Simulation summary

1. the aqueous reaction H3PO4 + GeH2(OH)(GeH3) → H2O + P(O)(OH)2(OGeH2GeH3), undissociated molecules at 1 mol/L in pure water, no explicit solvent: r2SCAN-D4/SMD//B3LYP-D4 (remark: checked against only a few measurements) free-energy change ΔG from reactants to products at 25 °C -10.6 kJ mol⁻¹
2. bare Ir(111), ordered monolayer of the thiol C4H10S (R-SH → RS* + ½ H2, R = butyl), 4.49 molecules per nm², 2 per cell: rev-vdW-DF2 (remark: this kind of calculation missed its lab check; such changes were mostly too negative) work function difference (coated minus uncoated) -2.12 eV
3. the reactant complex of the gas-phase protolysis Ir(MeCp)(cod) + CH3OH → Ir(CH3O)(cod) + MeCpH, singlet; MeCpH: 1-methylcyclopentadiene, cod: 1,5-cyclooctadiene: r2SCAN-D4//ωB97X-D3(BJ) (remark: not checked against measurements) H − H(separated reactants) at 298 K -28.6 kJ mol⁻¹
4. CH3CCH on Al/Ir-terminated IrAl(110): optB88-vdW//rev-vdW-DF2 (remark: the same calculation in rev-vdW-DF2 missed its lab check) energy of adsorption (negative = exothermic) -2.55 eV, formation energy relative to CH4(g) and H2(g) 2.22 eV
5. gaseous WCl5(OH2), name: aquapentachlorotungsten: ωB97X-D3(BJ) E_ZPE 0.881 eV
6. a vacancy of W in free-standing monolayer WS2 (2H) under 4% biaxial tension: HSE06 (remark: such values missed their lab check) (0/−) level relative to the valence band maximum 0.80 eV, (0/−) level's depth below the conduction band minimum 0.57 eV, absolute (0/-1) transition level (vacuum level = 0) -5.08 eV, (−/2−) level relative to the valence band maximum 1.69 eV, (−/2−) level's depth below the conduction band minimum -0.31 eV, absolute (-1/-2) transition level (vacuum level = 0) -4.20 eV
7. the gas-phase reaction BCl2(NiPr2) → BCl2(NHiPr) + propene: transition-state theory on ωB97M(2)//PBE0-D3(BJ) (remark: not checked against measurements) log10 of the high-pressure-limit rate constant in s⁻¹ at 200 °C -20.9, log10 of the high-pressure-limit rate constant in s⁻¹ at 300 °C -14.8, log10 of the high-pressure-limit rate constant in s⁻¹ at 400 °C -10.4
8. the gas-phase reaction CoCl2(NHMe2) → CoCl2 + HNMe2: ωB97M-V//PBE0-D3(BJ) (remark: this method missed its lab check) bond-breaking enthalpy at 298 K 119.9 kJ mol⁻¹, ΔrG (298 K, 1 bar) 78 kJ mol⁻¹, ΔrG (500 K, 1 bar) 49 kJ mol⁻¹, ΔrG (700 K, 1 bar) 19 kJ mol⁻¹
9. Al,Nb:HfO2, orthorhombic Pbcn, 6.25% Al + 6.25% Nb on cation sites, fully relaxed, single Hf28Al2Nb2O64 SQS: LDA (remark: not checked against measurements) energy relative to the polar orthorhombic Pca2_1 phase 81.6 meV per formula unit
10. Ru (ruthenium metal) in P63/mmc, Pd_Ru at the unstable stacking fault along the 1/3[1-100] slip path on (0001): PBEsol on r2SCAN geometries (remark: not checked against measurements; the reference site may not be converged) segregation energy at the site closest to the fault plane (negative = bound) -0.440 eV
11. the gas-phase reaction [InCl2(OAc)]2 → 2 InCl2(OAc): ωB97M-V//PBE0-D3(BJ) (remark: not checked against measurements) dissociation enthalpy (T = 298 K) 107.6 kJ mol⁻¹, ΔrG (298 K, 1 bar) 52 kJ mol⁻¹, ΔrG (500 K, 1 bar) 11 kJ mol⁻¹, ΔrG (700 K, 1 bar) -28 kJ mol⁻¹
12. gaseous RuF2(CO)4, name: tetracarbonyldifluororuthenium: ωB97X-D3(BJ) E_ZPE 1.049 eV
13. (101)-oriented α-cristobalite SiO2 with a single-silanol surface concentration of 4.9 × 10¹⁴ cm⁻², Cl atom (in Cl3GeH2HfO3; bonded to Hf; accepting an H bond from O; one of 3 alike) of the adsorbed product of the step Ge-O-H* + HfCl4 → Ge-O-HfCl3* + HCl (earlier: GeCl4 binds at O-H and loses Cl as HCl, then H2O replaces the grafted group's Cl with OH, releasing HCl (three times)), at a coverage of 0.61/nm²: r2SCAN ΔSCF on r2SCAN+rVV10 geometries (remark: its lab check passed, but had no case like this; the product may have lower forms) Cl 2p3/2 core-electron binding energy (CEBE) from the adsorbate-free substrate's vacuum level on a scale anchored to one measured line 204.56 eV
14. SiHMe3 adsorbed on bare Si(100), with buckled dimers (p(2×2)), coverage 0.85 per nm², intact: r2SCAN+rVV10 net atoms-in-molecules (Bader) charge on the adsorbate 0.00 e, ΔE_vac on adsorption -1.01 eV
15. the aqueous equilibrium [Ni(H2O)6]²⁺ + C7H6N2 ⇌ [Ni(C7H6N2)(H2O)5]²⁺ + H2O, ligand, in any protonation state: benzimidazole: r2SCAN-D4/SMD//B3LYP-D4 with 12 explicit outer waters (remark: the same calculation in ωB97M-V/SMD missed its lab check; the method's mean absolute error on like measurements is 1.9 log units) log K for binding at 25 °C 4.4
16. fluorine-doped silicate glass (SiOF) with 7 at% F (Si36F8O68 supercell), reaction Si-F + HBr → Si-Br + HF of one molecule with one Si-F bond, for one reaction site picked to give a low-energy product, where F bonded to 1 Si is displaced from Si bonded to 1 F and 3 O, breaking a 1.58 Å bond: transition-state theory on r2SCAN+rVV10 (remark: not checked against measurements; the glass is a bond-switching model; no tunnelling or back reaction) log10 of the frequency factor in s⁻¹ at 25 °C, zero-point term included 12.4, common logarithm of the rate constant in s⁻¹ at T = 400 °C, given a molecule neighboring the bond -2.3, log₁₀ k_eff (effective rate per bond in s⁻¹, equilibrium with 1 bar gas, 400 °C) -5.7, log10 of the frequency factor in s⁻¹ at 400 °C, zero-point term included 11.8, common logarithm of the rate constant in s⁻¹ at T = 900 °C, given a molecule neighboring the bond 3.5, log₁₀ k_eff (effective rate per bond in s⁻¹, equilibrium with 1 bar gas, 900 °C) -0.8
17. HfSiO4 in I41/amd, P on O's site: r2SCAN with HSE06 band edges (remark: an unsure finite-size correction; the host's gap may be too narrow; this method missed its lab check) (5+/3+) level relative to the valence band maximum 2.74 eV, (5+/3+) level's depth below the conduction band minimum 4.50 eV, (3+/+) level relative to the valence band maximum 2.79 eV, (3+/+) level's depth below the conduction band minimum 4.46 eV
18. C54 titanium digermanide, (001) top surface, current along [110], single crystal, fully diffuse surfaces, axes chosen so that a < b < c: r2SCAN + a Boltzmann size-effect model (remark: not checked against measurements; its bulk resistivity comes from a calculation that missed its lab check) ρ(295 K) of a square wire, w = h = 5 nm 38.6 uOhm cm, ρ(295 K) of a square wire, w = h = 10 nm 26.4 uOhm cm, ρ(295 K) of a square wire, w = h = 20 nm 20.2 uOhm cm
19. gaseous IrF4, name: iridium tetrafluoride: CCSD(T)//ωB97X-D3(BJ) (remark: not checked against measurements; a large triples correction; a ground state's spin is unsure) IP_ad 12.15 eV
20. the reaction AlH2Cl* → AlH2* + Cl* on Al-terminated θ-CuAl2(001): rev-vdW-DF2 Al–Cl distance in the transition state, breaking bond 3.02 Å, magnitude of the TS imaginary frequency with the slab atoms held fixed 14 cm^-1, net adsorbate charge at the transition state from Bader analysis -1.08 e, ZPVE correction to the forward barrier height -0.04 eV
21. neutral Be atom interacting with a neutral Na atom in vacuum, lowest-lying state found, unrestricted orbitals: scalar-relativistic r2SCAN expectation value of S² at a separation of 0.25 Å 3.75, expectation value of S² at a separation of 0.3 Å 3.75, expectation value of S² at a separation of 0.35 Å 3.75, expectation value of S² at a separation of 0.4 Å 0.75, expectation value of S² at a separation of 0.45 Å 0.75, expectation value of S² at a separation of 0.5 Å 0.75
22. P42/nmc tetragonal Hf0.5Zr0.5O2, Eu on 18.8% of cation sites, compensating O vacancies on 4.69% of O sites, fully relaxed, single Hf13Zr13Eu6O61 SQS: r²SCAN (remark: not checked against measurements; the tetragonal cell is distorted, and is tetragonal only on average; nearer to cubic than to tetragonal) shortest pseudocubic lattice parameter 5.161 Å, middle pseudocubic lattice parameter 5.172 Å, length of the longest pseudocubic cell edge 5.172 Å
23. Au4Ca5 in P21/c, structure optimized with r2SCAN, axes chosen so that b > a > c: PBEsol constant-mean-free-path ρλ (harmonic mean over the three principal axes) 25.8 ×10⁻¹⁶ Ω m²
24. gaseous dimethyl ether (Me2O), C atom (bonded to 3 H and O; one of 2 alike), isolated molecule: RPBE ΔSCF on r2SCAN+rVV10 geometries binding energy Eb of the carbon 1s level with respect to the vacuum level on a scale anchored to one measured peak 292.17 eV, C 1s chemical shift referenced to the carbon atom bonded to 4 H in the free CH4 molecule 1.33 eV